DFT results

We ran r²SCAN on the silicon-silicon pair (Si_Ga–Si_Ga) in GaP (gallium monophosphide) (charge 0, Cs symmetry) (remark: the structure may be metastable in r2SCAN) and found that its mean silicon–phosphorus neighbour distance (3 neighbours), defect's Si lying closer to its nearest P, 64-site cell, single-k-point sampling is 2.260 Å, its average Si–P bond length over 3 neighbors, defect's Si with the longer nearest-P distance, 64-site supercell, single k-point is 2.276 Å and its total spin magnetic moment is 0 μB.